Within ωB97M-V/SMD//B3LYP-D4, the aqueous cleavage of the Ti-N bond of Ti(OH)3-NHTi(OH)3 (a cluster model of the oxidised surface of a nitride of Ti) by acetic acid (3 further explicit waters, etchant at 1 mol/L, a path on which the metal first binds the new group) (remark: this method missed its lab check; no saddle was found, so a constrained structure stands in for it; includes the metal's uptake of water; the metal may hold too few waters; forms with a further bridge, which can be much lower, were left out) is found to have a relative electronic energy of TS2 (Ti-N scission, separated reactants as zero) of -99.6 kJ mol⁻¹.